DFT results

According to r2SCAN's bands fitted to HSE06's (with spin-orbit coupling), SrGa₂P₂ (P2/m) (temperature: 900, bands: hse06, carriers: holes, doping: 19) has an E_g used (HSE06+SOC) of 1.04 eV. According to r2SCAN, Bi₆MoO₁₂ (R3̄) has a formation energy from the elements of -1.48 eV per atom. At the r2SCAN level, Sc₂HfO₅ (Cmcm) shows a formation energy from the elements of -3.84 eV per atom. According to HSE06, ZnHfO3 (R-3c) has a calculated smallest direct gap of 5.28 eV. At the r2SCAN, from the optical spectrum level, LaPtAl₃ (I4mm) shows a ħω_p (Drude) of 4.46 eV. At the HSE06 level, ordered Sr₀.₅Ca₀.₅S (R3̄m) shows a magnetic moment per atom of 0.00 Bohr magnetons per atom. According to a calculation of effective masses (r2SCAN on HSE06's structure, without spin-orbit coupling), Lu₂Sn₂O₇ (Imma) has a magnitude of the exchange splitting of the conduction band edge of 0.00 eV, an energy separation to the next conduction band at the CBM of 2.35 eV, a minimum energy spacing between the highest and second-highest valence bands near the band edge of 0.00 eV, a hole effective mass in the lightest direction of 0.66 mₑ, a hole effective mass in the heaviest direction of 4.07 mₑ and a splitting between the spin-up and spin-down valence band maxima of 0.00 eV. According to HSE06, TlSbS₄ (Pcca) has a calculated E_gap of 0.53 eV.